{"compound": "diamond cubic Si", "space_group": "Fd-3m", "system": "interstitial Ta, charge +1, spin 1, about C3v symmetry, nucleus: Si with 4 Si at 2.34 to 2.46 Å and 1 Ta at 2.81 Å, 2.81 Å from the atom with the most spin, mean of 3 alike", "method": "HSE06 hybrid DFT", "remark": "the ground state is unsure; sensitive to the k-mesh; the isotropic part lacks core polarization", "principal ²⁹Si hyperfine value (smallest in size) [MHz]": -3.20, "principal ²⁹Si hyperfine value (middle in size) [MHz]": 3.45, "principal ²⁹Si hyperfine value (largest in size) [MHz]": 4.53}